Computed values

* CuInS2 (Pnma), (100) surface, 12.8 Å film: N12 ionization energy 5.68 eV; vs experimental value: CuInS2 (I-42d): ionisation energy = 5.05 eV